DFT results

## monoclinic C3 Mo2 Tb2 in No. 12, neutral carbon vacancy (V_{C})
r²SCAN with the RPA's correction results
energy of a vacancy of C with the RPA's correction: 1.81 eV

## rhombohedral C2 Hf1 Ta1 in No. 166, neutral carbon vacancy (V_{C})
r²SCAN with the RPA's correction results
energy of a vacancy of C with the RPA's correction: 1.38 eV